| formula | symmetry | case | method | remark | surface formation energy [J/m^2] |
|---|---|---|---|---|---|
| Hf2Rh | Fd-3m | (111) surface | r²SCAN | - | 1.9 |
| AgHg2InSe4(001) | #121 | - | r2SCAN+rVV10 | - | 0.2 |
| Co2AlSi(111) | #225 | - | r²SCAN | - | 2.3 |
| ScCu2Si2(102) | #139 | - | r²SCAN | - | 1.6 |
| C3A(101) | #139 | - | r²SCAN | - | 1.1 |
| Na6Ca3U2O12(100) | #5 | - | r²SCAN | - | 1.2 |
| Sc4AuCd3(118) | #123 | - | r²SCAN | perhaps lowered by a distortion | 1.3 |
| TiIrSi | Pnma | (101) surface | r²SCAN | - | 2.4 |
| V5B6(101) | #65 | - | r²SCAN | - | 3.4 |
| Ti3NiO(010) | #63 | without spin polarization | r²SCAN | - | 1.9 |
| ilmenite-type lithium metaniobate(0001) | #148 | - | r²SCAN | - | 0.3 |
| Mn2Ga3(110) | #83 | - | r²SCAN | - | 1.2 |